Task: estimate the GGA-PBEsol result for PdGe in P213 (remark: without LO-TO splitting).
Answer: maximum zone-center phonon frequency (no LO-TO splitting) 182 cm-1